Computed values

[DFT (r2SCAN)] Pt3Ag (space group Cmmm): colour CIELAB (L*) = 87, colour CIELAB (a*) = 1, colour CIELAB (b*) = 5, colour CIELAB (C*) = 5